Computed values

At the r²SCAN+rVV10 level, the band of the symmetric C-H stretch of CH3 bonded to Si (2 modes per cell) at the reacting site after the step O-H* + SiMe3(OEt) → O-SiMe2(OEt)* + CH4 on a-SiO<sub>2</sub> (4.1 OH/nm²) (1.5 nm² cell) (remark: not checked against measurements; one small patch, and a learned potential made the glass; the product may have lower forms) shows an IR intensity per cell with the field normal to the surface of 0.8 km/mol.